DFT results

Calculations on GeO4Si [Cmmm, no. 65] (uniaxially strained by +2.4% along [100]) with SevenNet-l3i5 (machine-learned potential) yield a volume of 8.9 Å³/atom.
Calculations on HgZnS2 [P3m1] with GGA-PBEsol yield a hole mass (harmonic mean over directions) of 0.172 m_e, a shear modulus (Hill average) of 22.31 GPa, a Young's modulus (Hill average) of 60.20 GPa, an elastic constant C11 of 91.12 GPa and an elastic constant C12 of 50.83 GPa.
Calculations on Fe3CoNi2 [C2/m] (+2% uniaxial strain along [001], other dimensions held) with GGA-PBEsol yield a density of states within about 0.2 eV of the Fermi level of 0.924 states/eV per atom, a spin polarisation near the Fermi level of -63.74 % and a largest spin moment on one atom of 2.702 μB.
With GGA-PBE, we obtain for Cl6CsRbTi [F-43m, no. 216] a bulk modulus of 10 GPa.
With GGA-PBEsol, we obtain for AsIn2P [P-4m2, no. 115] (-1.2% (001) biaxial strain) a strain normal to the (001) plane of 1.327 %.
Calculations on Ga2AlPAs2 [P3m1] (+1.5% biaxial strain in the (11-20) plane) with r²SCAN (remark: doubtful) yield a mean electronic relative permittivity of 9.945 and a long-wavelength refractive index (mean over directions) of 3.154.
Calculations on Mg2Pb [Fm-3m] (+3% uniaxial strain along [001]) with GGA-PBEsol (remark: without LO-TO splitting) yield a highest zone-center phonon of 206 cm-1.
With AM05, we obtain for zinc-blende cadmium telluride ([001] axis strained by +3.6%, remaining dimensions unchanged) an energy relative to the unstrained cell of 6.223 meV/atom and a uniaxial stress, positive in tension of 1.754 GPa.